{"compound": "zircon-type TbVO4", "method": "PET-OMat corrected by r²SCAN", "size of the mean linear thermal expansion from 300 to 1200 K [10⁻⁶/K]": 6.2, "difference between the largest and the smallest expansion along the cell's axes, from 300 K to 1200 K, in dynamics under a potential corrected by DFT [10⁻⁶/K]": 7.6}